[transition-state theory on rev-vdW-DF2//r2SCAN+rVV10] Cl-passivated Si(110), reaction SiH2(g) + Cl* → SiH2Cl* (insertion in a surface bond) at a surface Si atom, 1.25 nm² cell (remark: not checked against measurements; includes the strain of a crowded layer): log10 of the rate constant of crossing the barrier in s⁻¹ (from the adsorbed state, 400 °C) = 8.3, log10 of the rate constant of crossing the barrier in s⁻¹ (from the adsorbed state, 600 °C) = 9.0, log10 of the rate constant of crossing the barrier in s⁻¹ (from the adsorbed state, 800 °C) = 9.4, log10 of the rate constant of crossing the barrier in s⁻¹ (from the adsorbed state, 1000 °C) = 9.7
[PBEsol] ScRhGe in Pnma, r2SCAN structure, axes b < a < c: mean Fermi velocity = 3.55 ×10⁵ m/s
[CCSD(T)//ωB97X-D3(BJ)] gas-phase dissociative attachment (e + SiCl3(NH2) → NH2 + SiCl3⁻) (remark: not checked against measurements): thermochemical threshold energy at 0 K = 1.80 eV
[LAK + defect scattering theory] tetragonal tungsten disilicide (WSi2) in I4/mmm, interstitial carbon (C(i)) (remark: not checked against measurements; only the initial slope, as a whole at.% may add far less; may not be converged with the cell's size; another form has nearly the same energy): residual resistivity in the dilute limit (averaged over directions) = 63.9 μΩ cm per at.%
[ωB97M-V/C-PCM//B3LYP-D4] aqueous cleavage of the Si-N bond of Si(NH2)2F-NHSiH3 (a cluster model of silicon nitride) by water (helped by acetic acid), 3 further explicit waters, etchant at 1 mol/L, associative path (remark: this method missed its lab check): Gibbs energy of the reactant complex relative to the separated reactants (25 °C) = 26.9 kJ/mol, Gibbs energy of the first transition state relative to the separated reactants (Si-O forms, 25 °C) = 36.0 kJ/mol, Gibbs energy of the first intermediate relative to the separated reactants (adduct, 25 °C) = 13.5 kJ/mol, Gibbs energy of the second intermediate relative to the separated reactants (adduct, 25 °C) = -21.4 kJ/mol, Gibbs energy of the third transition state relative to the separated reactants (H transfer, 25 °C) = 15.5 kJ/mol, Gibbs energy of the third intermediate relative to the separated reactants (adduct, 25 °C) = -10.7 kJ/mol
[PBEsol] B20 CoSi in P213, vanadium (V, which isn't a vacancy) on Co's site (remark: not checked against measurements): relaxation volume = 6.2 Å³, local moment on the solute = 0.9 μB, change in the total moment from the defect = 2.4 μB, slope of the formation energy with tensile biaxial strain in the (001) plane = -113 meV/%, slope of the formation energy with tensile strain under uniaxial stress along [100] = -41 meV/%
[r2SCAN] non-crystalline In–Ga–Zn oxide with [In]:[Ga]:[Zn] = 4:1:1, In atom (bonded to 6 O; 3.74 Å from the defect) at interstitial H (charge -1; as a hydroxyl; nearest metals Ga at 2.5 Å, In at 2.6 Å, In at 2.7 Å, Ga at 2.8 Å and In at 3.1 Å) (remark: not checked against measurements; a learned potential made the glass; metals trap two of the electrons, and in HSE06 such forms are almost never as stable as charge +1; includes a lasting rearrangement of the glass; without the cell's charged background, about 0.2 eV higher per unit of positive charge; with the core hole its sign may differ): initial-state In 1s binding-energy shift (relative to its element's mean in the defect-free film) = 0.13 eV, initial-state In 1s binding-energy shift (relative to the same atom without the defect) = 0.16 eV
[r2SCAN] Ga-Zn-O in the amorphous phase (Ga:Zn at. ratio 1:2), 13 non-hydroxyl O atoms (those within 4 Å of the defect) at interstitial H (charge +1; as a hydroxyl; nearest metals Ga at 2.4 Å, Zn at 2.5 Å, Zn at 2.6 Å, Ga at 2.8 Å and Zn at 3.1 Å) (remark: not checked against measurements; a learned potential made the glass; without the cell's charged background, about 0.2 eV higher per unit of positive charge): mean initial-state O 1s binding-energy shift (relative to the same atoms without the defect) = 0.14 eV
[optB88-vdW//r2SCAN+rVV10] a-InGaZnO4 (6.9 OH/nm²), tetrakis(dimethylamido)hafnium adsorbed, 1.16 nm² cell (remark: not checked against measurements; a lower, reacted state exists; one patch of a glass that a learned potential made; the slab has a lower form): molecular adsorption energy (negative if bound) = -2.82 eV
[scalar-relativistic CCSD(T)] B–Au pair (neutral atoms, isolated), lowest electronic state found, relative to the separate atoms (remark: not checked against measurements): interaction energy (0.2 Å apart) = 6267.5 eV, interaction energy (0.25 Å apart) = 3861.9 eV, interaction energy (0.3 Å apart) = 2539.1 eV, interaction energy (0.35 Å apart) = 1723.6 eV, interaction energy (0.4 Å apart) = 1201.0 eV, interaction energy (0.45 Å apart) = 860.6 eV
[ωB97M(2)//PBE0-D3(BJ)] gas-phase reaction AlMe2(OtBu) → AlMe(OtBu) + Me (remark: not checked against measurements): bond dissociation enthalpy at 298 K = 350.7 kJ/mol
[a collision-limit estimate on CCSD(T)//PBE0-D3(BJ)] gas-phase reaction Ir(hfac)(CO)2 → Ir(hfac)(CO) + CO, hfac: hexafluoroacetylacetonato (remark: not checked against measurements): log10 of an upper bound on the high-pressure rate constant in s⁻¹ (200 °C) = -13.0, log10 of an upper bound on the high-pressure rate constant in s⁻¹ (300 °C) = -7.5, log10 of an upper bound on the high-pressure rate constant in s⁻¹ (400 °C) = -3.7
[ωB97X-D3(BJ)] gaseous HfCl3(NEt2)⁻, doublet, anion of: trichloro(diethylamido)hafnium: zero-point energy = 3.842 eV
[optB88-vdW//rev-vdW-DF2] reaction Mo((CH3)3CN)2(N(CH3)2)2* + H* → Mo((CH3)3CN)2(N(CH3)2)* + HN(CH3)2* on Mo(110) (remark: the same calculation in rev-vdW-DF2 missed its lab check; only an estimate, as no saddle converged): activation barrier from the separately adsorbed reactants = 1.62 eV
[ωB97X-D3(BJ)] gas-phase reaction SiCl(CH3)3 + Si(NH2)4 → Si(CH3)3(NH2) + SiCl(NH2)3, second reactant: a molecular model of an amino group; surface modeled: silicon nitride: reaction entropy at 298 K and 1 bar = 33.6 J/(mol K), zero-point contribution to the reaction enthalpy = -3.5 kJ/mol
[r2SCAN+rVV10] one K atom on a free-standing trigonal-prismatic (1H) MoS2 monolayer missing two adjacent S atoms from its upper face (remark: not checked against measurements): barrier to pass through the sheet from where it lands (from above) = 9.43 eV, barrier to pass through the sheet from where it lands (from below) = 9.17 eV